DFT results

| Compound | Space group | observed | Method | Remark | Result |
|---|---|---|---|---|---|
| orthorhombic Pt10PbSnSi2 | Pmmm | - | PET-OMAD-S (machine-learned potential) | - | modulus of rigidity (Hill average) 58.94 GPa; isotropic Young's modulus in the Voigt–Reuss–Hill (VRH) scheme 161.2 GPa |
| B1 indium nitride | - | - | DFT (LDA) | - | modulus of rigidity (Hill average) 110.0 GPa; isotropic Young's modulus in the Voigt–Reuss–Hill (VRH) scheme 276.4 GPa; C11 307.0 GPa; C12 131.1 GPa; C44 127.6 GPa; Poisson's ratio (Hill) 0.257 |
| Janus SnSSe | P3m1 | - | PET-OMat-S+D3(BJ) (machine-learned potential) | - | modulus of rigidity (Hill average) 19.98 GPa; isotropic Young's modulus in the Voigt–Reuss–Hill (VRH) scheme 50.50 GPa; C11 112.0 GPa; C12 31.29 GPa; C13 15.65 GPa; C33 32.90 GPa |
| hexagonal Li2MnMo3O8 | P6_3mc | - | MACE-MPA-0 (machine-learned potential) | doubtful: it relaxed to a cell whose proportions differ from the given one's by over 8% | modulus of rigidity (Hill average) 27.96 GPa; isotropic Young's modulus in the Voigt–Reuss–Hill (VRH) scheme 76.53 GPa; C11 153.6 GPa; C12 82.48 GPa; C13 60.77 GPa; C33 158.4 GPa |
| monoclinic TiSiO4 (titanium orthosilicate) | P2 | - | rigid-ion Morse (force field) | - | modulus of rigidity (Hill average) 23.60 GPa; isotropic Young's modulus in the Voigt–Reuss–Hill (VRH) scheme 49.66 GPa |
| orthorhombic Rb6Cl5Br | Cmmm | - | PET-OMAD-S (machine-learned potential) | - | modulus of rigidity (Hill average) 10.85 GPa; isotropic Young's modulus in the Voigt–Reuss–Hill (VRH) scheme 27.38 GPa |
| zinc-blende SiGe | F-43m | - | DFT-r2SCAN | - | modulus of rigidity (Hill average) 63.36 GPa; isotropic Young's modulus in the Voigt–Reuss–Hill (VRH) scheme 153.0 GPa; C11 150.7 GPa; C12 55.26 GPa; C44 76.59 GPa |
| trigonal Ga2AlN3 | P3m1 | - | DFT-PBE | - | modulus of rigidity (Hill average) 107.6 GPa; isotropic Young's modulus in the Voigt–Reuss–Hill (VRH) scheme 269.1 GPa; C11 356.4 GPa; C12 107.6 GPa; C13 76.09 GPa |
| rhombohedral ScAlO3 (scandium aluminate) | R3c | ScAlO3 (perovskite, Pnma): shear modulus 140 GPa (isotropic aggregate) | PET-OMat-S (machine-learned potential) | - | modulus of rigidity (Hill average) 97.30 GPa; isotropic Young's modulus in the Voigt–Reuss–Hill (VRH) scheme 246.9 GPa; C11 359.4 GPa; C12 163.8 GPa; C13 91.58 GPa; C33 244.8 GPa |
| hexagonal CdS (cadmium sulphide) | P6_3/mmc | CdS (P63mc): Young's modulus 45 GPa; CdS (hexagonal, P63mc): shear modulus 15 GPa (293 K, polycrystal average from single-crystal data) | DFT-PBEsol | - | modulus of rigidity (Hill average) 16.26 GPa; isotropic Young's modulus in the Voigt–Reuss–Hill (VRH) scheme 45.78 GPa; C11 110.5 GPa; C12 68.39 GPa; C13 60.07 GPa |
| In2GaAlAs4 | P3m1 | - | PET-OMat-S (machine-learned potential) | - | modulus of rigidity (Hill average) 29.72 GPa; isotropic Young's modulus in the Voigt–Reuss–Hill (VRH) scheme 75.22 GPa; C11 94.21 GPa; C12 36.73 GPa; C13 26.73 GPa; C33 113.2 GPa |
| SrHfCu10 | P6/mmm | - | DFT-PBEsol | - | modulus of rigidity (Hill average) 46.38 GPa; isotropic Young's modulus in the Voigt–Reuss–Hill (VRH) scheme 123.7 GPa; C11 178.7 GPa; C12 91.64 GPa; C13 91.87 GPa; C33 213.1 GPa |
| wolframite-type scandium tantalate | - | - | MACE-MPA-0 (machine-learned potential) | - | modulus of rigidity (Hill average) 68.88 GPa; isotropic Young's modulus in the Voigt–Reuss–Hill (VRH) scheme 181.7 GPa; Poisson's ratio (Hill) 0.319; speed of sound (longitudinal, polycrystalline) 6.219 km/s; shear sound speed (polycrystalline) 3.206 km/s; θD^el 467.2 K |
| KLaHf2O6 | P4/mmm | - | DFT-PBE | - | modulus of rigidity (Hill average) 90.24 GPa; isotropic Young's modulus in the Voigt–Reuss–Hill (VRH) scheme 228.2 GPa; C11 307.3 GPa; C12 67.54 GPa; C13 92.69 GPa |
| cubic Zn2PbO4 | Fd-3m | - | SevenNet-0+D3(BJ) (machine-learned potential) | - | modulus of rigidity (Hill average) 29.44 GPa; isotropic Young's modulus in the Voigt–Reuss–Hill (VRH) scheme 82.46 GPa; C11 152.6 GPa; C12 130.8 GPa; C44 55.69 GPa |
| Ca3AsBr3 | Pm-3m | - | PET-MAD-S 1.6 (machine-learned potential) | - | modulus of rigidity (Hill average) 24.90 GPa; isotropic Young's modulus in the Voigt–Reuss–Hill (VRH) scheme 60.63 GPa; C11 86.48 GPa; C12 10.42 GPa; C44 18.63 GPa; Poisson's ratio (Hill) 0.217 |